DFT results

Compound & Space group & Case & Functional & Result \\
\hline
ZrVTe4 & - & neutral Zr monovacancy in a sheet, 36-atom host supercell & GAM & density of states within about 0.4 eV of the Fermi energy 0.652 states/eV per atom; spin polarization around the Fermi energy 47.16 %; net μ_spin per cell 8.476 μ_B; maximum site-projected spin moment 1.882 μ_B \\
Mo2CoAl9 & P1 & neutral Al vacancy (site 2 of 5), 36-atom cell & r²SCAN & density of states within about 0.4 eV of the Fermi energy 0.482 states/eV per atom \\